Computed values

1. AuAl2 (purple plague) [Fm-3m], fluorine in an interstitial position, other low-energy F position, CN = 2 (Al), 1.50 Å to the nearest regular Al lattice site: r²SCAN d_min(F-Al) 1.79 angstrom
2. one In atom on a free-standing trigonal-prismatic (1H) WSe2 monolayer lacking one Se atom in the upper face and the Se atom directly beneath it, as adsorbed: r²SCAN+rVV10 (remark: this method missed its lab check) vertical distance from the sheet midplane 2.91 angstrom
3. aqueous [Au(OH)(H2O)], linear, singlet: B3LYP-D4/C-PCM with no outer waters Au–OH bond length 1.995 angstrom, Au–O(water) bond distance 2.100 angstrom
4. dissociation step *N2 → 2 *N on the (111) facet of NiSi terminated by both Ni and Si: RPBE//rev-vdW-DF2 ETS − E(gas-phase reactant) 1.62 eV
5. amorphous phase of Al2SiO5, reaction Al-O + HF → Al-F + H-O of one molecule with one Al-O bond, for one representative 1.8 Å Al–O bond, attacked Al coordinated by 4 O, leaving O by 3 Al, at 123° and 127° to the breaking bond: PBE0-D3(BJ) on r²SCAN+rVV10 geometries (remark: a learned potential made the glass; the molecule falls apart with no barrier; the attacked bond doesn't fully break) computed Γ-point band gap of the product supercell 6.48 eV
6. a shorted capacitor of polar (Pca21) Hf0.5Zr0.5O2 (001) between Mo(110) electrodes, 8 cation planes thick, ordered alloy, bcc Mo strained to fit the film, abrupt single-domain model, polarization counted from cubic fluorite, with W in place of all the outermost cations and 1 O added for each outermost cation at its top interface: LDA on r²SCAN+rVV10 geometries (remark: not checked against measurements; such voltages were far off in lab checks, mostly with the wrong sign) top-minus-bottom electron barrier asymmetry at D = 0, expressed as a voltage 0.29 V
7. single Al atom on freestanding graphene with an alternating N/O-substituted divacancy of 4 rim atoms: rev-vdW-DF2 on r²SCAN+rVV10 geometries (remark: the same calculation in r2SCAN+rVV10 missed its lab check) binding energy at the most stable site, relative to the free atom (positive = bound) 3.45 eV, most favorable site energy, adatom on the perfect sheet as reference -2.31 eV
8. amorphous In-Ga-Zn oxide (In:Ga:Zn = 4:1:1), O atom (of a hydroxyl; neighbours In at 2.17 Å (which has 5 O), In at 2.24 Å (6 O), In at 2.33 Å (6 O); H at 0.977 Å; 0.98 Å from the defect) at interstitial H (charge +1; as a hydroxyl; nearest metals In at 2.5 Å, In at 2.6 Å, In at 2.8 Å, Ga at 3.1 Å and In at 3.1 Å): LAK with a full core hole on r²SCAN geometries (remark: such values missed their lab check; a learned potential made the glass) chemical shift of the O K absorption edge onset vs. the same atom with the defect absent 2.26 eV, change in oxygen K-edge X-ray absorption centroid energy from that of the same atom without the defect 0.76 eV